β-Si$_3$N$_4$(0001) with 6.0 NH$_2$/nm² and 6.0 NH/nm², band of the antisymmetric N-H stretch of hydrogen-bonded NH2 bonded to two Si (one mode per cell) at the reacting site after the step N-MoCl4* + NH3 → N-MoCl3(NH2)* + HCl (earlier: MoCl5 binds at N-H and loses Cl as HCl; one surface proton had also moved), lateral cell size 1.5 nm²
functional: rev-vdW-DF2
remark: the product may have lower forms
mean bond distance of the stretching bonds: 1.062 Å

otherwise H-saturated Si(110) surface, band of the Si-H stretch of SiH bonded to Ge and two Si (one mode per cell) at the reacting site after the step SiH2Cl2(g) → SiHCl2* + H* (at two bonded surface atoms (bare Ge and bare Ge)), lateral cell size 1.3 nm²
functional: PBEsol
remark: the product may have lower forms
mean bond distance of the stretching bonds: 1.506 Å